Within r2SCAN, Ga5RuO4 (P-1, no. 2) is found to have a mass density of 7.36 g/cm³, a formation energy ΔE_cp relative to the most competing phases of 86 meV per atom, an E_coh of 4.63 eV atom⁻¹ and an electronic DOS g(E_F) of 0.03 per eV per atom.
Within r2SCAN, the (10-10) surface of Nb33B6N14 (P321) is found to have a γ_surf of 2.83 J m⁻².